Formula & Space group & Case & Functional & Calculated band gap [eV] & measured \\
\hline
Ga₂SeS₂ & Cm, no. 8 & - & HSE06 & 1.8 & - \\
Zn₂HgS₃ & R3m, no. 160 & - & HSE06 & 1.8 & - \\
ScAl2Ga2N5 & R3m & - & HSE06 & 3.7 & - \\
KRbCsSb & F4̄3m, no. 216 & - & HSE06 & 1.5 & - \\
Au2NiGa & P4/mmm & - & N12-SX & 0.0 & - \\
La2BiO2 & I4/mmm & +1.12% shear strain between [001] and [100] & mBEEF & 0.0 & - \\
Pt₃PdGe₄ & Pm, no. 6 & - & PBEsol & 0.0 & - \\
Pd₂NiIr₃Sc₆ & Cmmm, no. 65 & - & r²SCAN & 0.0 & - \\
Al₄N₃P & P4̄3m, no. 215 & +2.25% equibiaxial strain in (001) & HSE06 & 0.5 & - \\
MgCd2ZnSe4 & Amm2 & - & HSE06 & 2.1 & - \\
Si₅GeSn₄ & I4̄m2, no. 119 & at 2 gigapascals & PBEsol0+SOC & 1.3 & - \\
w-BN & P6₃mc, no. 186 & under +3.38% shear between [11̄00] and [112̄0] & r2SCAN+D4 & 5.6 & unstrained BN (h-BN, P63/mmc): band gap = 5.9 eV (approximate) \\
β-V₂O₅ & P2₁/m, no. 11 & under biaxial strain of +2.4% in the (001) plane, other dimensions fixed & DD-r2SCANH & 3.1 & unstrained V2O5 (Pmmn): band gap = 2.1 eV \\
GeBi₂SeTe₃ & R3m, no. 160 & - & HISS & 0.3 & - \\
GeSiC3 & R-3m & - & optB88-vdW & 0.2 & - \\
BaCaSe2 & P63/mmc & - & WC & 1.7 & - \\